[HISS] Mg2Cd3Se3Te2(11-20) slab in R3m, #160, 4.4 Å thick film (remark: doubtful: it includes the strain energy of another functional's geometry): E_surf = 0.29 J/m^2
[hybrid DFT (HSE06)] Mg2Ge in P-62m, (10-10) surface, 6.2 Å film (remark: doubtful: it includes the strain energy of another functional's geometry): E_surf = 0.96 J/m^2
[hybrid DFT (HSE06)] Sc4FeGa3 in P4/mmm, (110) surface, 4.5 Å film (remark: doubtful: it includes the strain energy of another functional's geometry): E_surf = 1.47 J/m^2
[PET-OMat-S (machine-learned potential)] Sr2FeReO6 (SFRO) in I4/m, #87, (100) surface plane, 8.3 Å thick film: E_surf = 0.90 J/m^2
[hybrid DFT (HSE06)] TaNiP(100) slab in Pnma, #62, 6.0 Å thick film (remark: doubtful: it includes the strain energy of another functional's geometry): E_surf = 2.70 J/m^2
[HSEsol] Mg2Zn3SSe4(010) slab in Cm, #8, 6.0 Å thick film (remark: doubtful: it includes the strain energy of another functional's geometry): E_surf = 0.52 J/m^2
[hybrid DFT (HSE06)] LuNi(010) slab in Pnma, #62, 8.0 Å thick film (remark: doubtful: it includes the strain energy of another functional's geometry): E_surf = 1.40 J/m^2
[rigid-ion Morse (force field)] ScAlO3 (scandium aluminate) in P2_1/m, #11, (010) surface plane, 11.3 Å thick film: E_surf = 1.92 J/m^2
[BEEF-vdW] GaAl2N2P in P3m1, (11-20) surface, 10.0 Å film (remark: doubtful: it includes the strain energy of another functional's geometry): E_surf = 0.65 J/m^2
[HSE03+SOC] HgTl in Pm-3m, (110) surface, 10.6 Å film (remark: doubtful: it includes the strain energy of another functional's geometry): E_surf = 0.22 J/m^2
[r2SCAN+D4] In4P3As(11-20) slab in R3m, #160, 8.4 Å thick film (remark: doubtful: it includes the strain energy of another functional's geometry): E_surf = 0.75 J/m^2
[DFT (r2SCAN)] CaNi4Sn6(001) slab in I-42m, #121, 9.4 Å thick film: E_surf = 0.50 J/m^2
[r2SCAN+D4+SOC] CsKZn2As2(11-20) slab in P-3m1, #164, 10.5 Å thick film (remark: doubtful: it includes the strain energy of another functional's geometry): E_surf = 0.47 J/m^2
[DFT (LDA)] Y2S3 (yttrium sulfide) in Pnma, #62, (010) surface plane, 3.8 Å thick film (remark: doubtful: it includes the strain energy of another functional's geometry): E_surf = 0.73 J/m^2
[r2SCAN+D3(BJ)-ATM] LiLuTe2(11-20) slab in P-3m1, #164, 6.3 Å thick film: E_surf = 0.83 J/m^2
[PET-OMAD-S (machine-learned potential)] BaMg2Au(001) slab in Cmcm, #63, 12.6 Å thick film: E_surf = 0.64 J/m^2